DFT results

With DFT (PBEsol), we obtain for CdCuGeO4 (space group Pmc21) a density of 6.769 g/cm³, a mean distance to the nearest neighbour of 1.980 Å, a lattice constant a of 2.900 Å, a lattice constant b of 5.550 Å, a lattice constant c of 9.531 Å and a mean distance from Cu to its 6 nearest neighbours of 2.158 Å.